First-principles data

Task: estimate the r²SCAN result for Ir5Pt [Cmmm].
Answer: theoretical energy gap 0.00 eV

Q: What does rVV10 give for 1T-SnSe2 [P-3m1] (+3.38% shear strain between [11-20] and [0001]) (remark: doubtful: it relaxed to a cell whose proportions differ from the given one's by over 8%)?
A: The theoretical energy gap is 0.09 eV.
In the lab, unstrained SnSe2 (P-3m1) shows a band gap of 1.0 eV.

Q: What does GGA-PBEsol give for Mg2ScPt3 [P4/mmm]?
A: The theoretical energy gap is 0.00 eV.

Q: What does DD-r2SCANH give for tellurium dioxide [P42/mbc]?
A: The theoretical energy gap is 5.64 eV.
In the lab, TeO2 (amorphous) shows an optical gap of 3.79 eV (UV optical absorption).

Q: What does r²SCAN give for Cu3N [Pm-3m] (+2.25% biaxial strain in the (001) plane, other dimensions held)?
A: The theoretical energy gap is 0.37 eV.
Experimentally, unstrained Cu3N (Pm-3m) has a band gap of 1.75 eV.

Q: What does r2SCAN+D3(BJ) give for NdHI2 [P63/mmc] (remark: doubtful: the cells may be in different spin or electronic states, so their differences needn't come from the stated change)?
A: The theoretical energy gap is 1.18 eV.

Task: estimate the HSE06+D3(BJ) result for Zn2BrCl3 [Fmm2].
Answer: theoretical energy gap 4.94 eV

Q: What does optPBE-vdW give for Mg2CdZnO4 [P-4m2] (uniaxially strained by +1% along [001])?
A: The theoretical energy gap is 1.40 eV.